DFT results

Calculations on the (010) surface of V3W3Mo2 (space group Immm) (6.5 Å film) with DFT-r2SCAN yield a vacuum work function of 4.83 eV.
With BLYP, we obtain for LaZnSi (space group P63/mmc, #194) a calculated band gap of 0.00 eV.
With DFT-r2SCAN, we obtain for Hf4Sb2AsP (space group P-3m1, #164) (remark: doubtful) a near-Fermi-level density of states (DOS, window half-width ≈ 0.4 eV) of 0.245 states/eV per atom.
With DFT-PBEsol, we obtain for the (110) face of AuAl8 (space group I4/mmm, #139) (t_film = 12.0 Å) a specific surface energy of 1.08 J/m2.
Calculations on ScRhCoSi2 (space group I-4m2, #119) with optPBE-vdW yield a near-Fermi-level density of states (DOS, window half-width ≈ 0.2 eV) of 0.488 states/eV per atom.
With DFT-HSE06, we obtain for a neutral vacancy on the F sublattice (2-fold site) in thallium tetrafluoroaluminate (space group C2/c, #15) (vs. pure elements, 24 atoms/cell) (remark: doubtful: it includes the strain energy of another functional's geometry) an E_form of 6.87 eV.
With WC, we obtain for L1₂-ordered Pt3Ag a near-Fermi-level density of states (DOS, window half-width ≈ 0.4 eV) of 0.911 states/eV per atom.
With DFT-r2SCAN, we obtain for a Cl dopant on a S site in Mg2AgGaS4 (space group I-42m, #121) (1/16 substitution) (remark: doubtful: two programs disagree under PBEsol) a net μ_spin per cell of 0.997 μ_B and a highest spin magnetic moment among all atomic sites of 0.320 μ_B.
With vdW-DF3-opt1, we obtain for Cs2Sr4BiSbO10 (space group C2/m, #12) (remark: doubtful) a mh* (harmonic average over directions) of 2.429 mₑ.
With DFT-r2SCAN, we obtain for neutral Au on the In site in YAuIn (space group P31m, #157) (27 atoms per supercell) an average outward breathing displacement of the defect's nearest neighbours of 0.062 angstrom and a displacement d_max of the most displaced host atom of 0.123 angstrom.
With DFT-r2SCAN, we obtain for a neutral Ag-on-La antisite in MgLaAgSi2 (space group I-4m2) (25-atom cell, from the pure elements) an E_form of 3.65 eV.
With PET-OMat-S+D3(BJ) (machine-learned potential), we obtain for a Te dopant on a S site (next to 4 Cd) in CdHgSSe (space group P3m1, #156) (1/9 substitution) a substitution energy of 0.69 eV.
Calculations on neutral S on the W site (site 2 of 2) in Nb2W2S7Te (space group P3m1, #156) (36 atoms per supercell) with r2SCAN+D3(BJ) (remark: doubtful: the cells may differ in a second way, such as a distortion that only some of them made, so their differences needn't come from the stated change) yield a near-Fermi-level density of states (DOS, window half-width ≈ 0.4 eV) of 0.363 states/eV per atom.
Calculations on an Au dopant on a Cu site (4-fold site) in Cu3InO6 (space group C2/m, #12) (1/9 substitution) with DFT-r2SCAN yield a cell length a of 6.969 angstrom, a unit-cell parameter b of 9.733 angstrom, a lattice constant c of 3.134 angstrom, a ⟨d⟩ from the doped site to its 4 NNs of 1.942 angstrom and a per-atom volume change ΔV/V0 of 2.144 %.
Calculations on the (10-10) face of Ti3W3Al2 (space group R32, #155) (t_film = 4.1 Å) with DFT-HSE06 (remark: doubtful: it includes the strain energy of another functional's geometry) yield a specific surface energy of 2.29 J/m2.
Calculations on FeCoNi3Pt3 (space group C2/m, #12) with rVV10 (remark: doubtful: it includes the strain energy of another functional's geometry) yield a ΔE_mix vs. Fm-3m FeCoPt6 and Fm-3m FeCoNi6 of -24.42 meV per atom.
Calculations on a Te dopant on a Cu site in copper(I) tetracyanoborate (space group P-43m, #215) (1/4 substitution) with DFT-PBEsol yield a cell length a of 5.500 angstrom, a ⟨d⟩ from the doped site to its 4 NNs of 2.620 angstrom and a per-atom volume change ΔV/V0 of 7.277 %.
Calculations on a B dopant on a Ga site (site 6 of 6) in In2Ga6P7As (space group R3m, #160) (1/18 substitution) with DFT (LDA) (remark: doubtful: it includes the strain energy of another functional's geometry) yield a substitution energy of 1.42 eV.
Calculations on NaICl2 (space group P63/mmc, #194) with DFT-PBEsol yield a formation energy per atom of -1.09 eV per atom.
Calculations on the (101) face of NbGa (space group I41/amd, #141) (t_film = 10.7 Å) with DFT-HSE06 yield a near-Fermi-level density of states (DOS, window half-width ≈ 0.2 eV) of 0.357 states/eV per atom.
With r2SCAN+SOC, we obtain for the (010) surface of AlBiS2 (space group P2/c) (10.5 Å film) a vacuum work function of 5.25 eV.
Calculations on a neutral Ir vacancy in Zr2IrNi3Si4 (space group P-4m2) (40-atom cell, from the pure elements) with SevenNet-0 (machine-learned potential) yield an E_form of 1.73 eV.
Calculations on the (001) face of erbium manganite (space group Pnma, #62) (t_film = 5.2 Å) with DFT-HSE06 yield a CBM depth below vacuum of 3.57 eV.
With DFT (LDA), we obtain for Ga4PBi3 (space group P-43m, #215) a formation energy per atom of 0.01 eV per atom.
Calculations on a neutral S vacancy (next to 3 Sn) in TaSn3S4Se4 (space group P2/m) (24-atom cell) with DFT (LDA) yield a near-Fermi-level density of states (DOS, window half-width ≈ 0.4 eV) of 0.305 states/eV per atom.
Calculations on Sr3Ga2P4 (space group C2/c, #15) with SCAN+rVV10 yield a mh* (harmonic average over directions) of 0.349 mₑ.
Calculations on Pt4NiAu (space group P4/mmm, #123) with DFT-HSE06 (remark: doubtful) yield a spin polarisation in the vicinity of the Fermi level of -20.19 %.
Calculations on Li2SrAg2P2 (space group R-3m, #166) with DFT-PBEsol yield a C33 of 96.83 GPa, a C44 of 28.19 GPa, a ν_VRH of 0.252, a polycrystalline longitudinal sound velocity of 4.686 km/s, a speed of sound (shear waves, polycrystal) of 2.697 km/s and a ΘD (elastic) of 341.4 K.
Calculations on the (110) surface of Ti5Co3Al2 (space group P4/mmm) (4.0 Å film) with PET-OMat-S (machine-learned potential) yield a specific surface energy of 1.62 J/m2.
Calculations on La6Ru2Zn (space group C2/m, #12) with DFT-r2SCAN yield a mean atomic volume of 28.1 Å³ per atom.
Calculations on the (10-10) face of Ti2TaRu6Al3 (space group P-3m1, #164) (t_film = 7.4 Å) with DFT-r2SCAN yield a vacuum work function of 4.12 eV.
Calculations on the (010) face of Pb3CdSeTe3 (space group Amm2, #38) (t_film = 17.6 Å) with DFT-HSE06 yield a calculated band gap of 1.19 eV.